* clean NiSi(010) slab (Miller indices referred to the Pnma cell with b shortest), surface Ni atom (bonded to 4 Si, and to Mg of the adsorbate; level with the adsorbate-free surface's top heavy atom) beside reacted MgCp2 (split into C5H5Mg (on Ni) and C5H5 (on Ni and Si)), coverage 0.89 per nm²: RPBE ΔSCF on r2SCAN+rVV10 geometries (remark: its lab check passed, but had no case like this; the thin slab distorts; the surface is metastable, as it has a lower form; other products may be lower) nickel 2p3/2 core-electron binding energy shift (ΔCEBE) from the same level in the substrate -0.63 eV